Simulation summary

According to MACE-MPA-0 (machine-learned potential), SrBaSb2O7 [Amm2] (remark: doubtful: the cell and its end members may not have kept one structure) has an energy of mixing ΔE_mix (reference states: Sr2Sb2O7 and Ba2Sb2O7, both in space group Cmcm) of 6.086 meV atom⁻¹.